Simulation summary

Compound; Symmetry; System; Theory; Result
SnPbSi2Ge4; Fmm2; -4.5% equibiaxial strain in (001); rSCAN; electronic DOS in a window of about ±0.2 eV centered on the Fermi energy 0.048 states/eV per atom
intermetallic Fe4Mn; Fmmm; -; LDA; "electronic DOS in a window of about ±0.2 eV centered on the Fermi energy 1.077 states/eV per atom; spin polarization near EF 40.60 %; highest spin magnetic moment among all atomic sites 2.167 Bohr magnetons"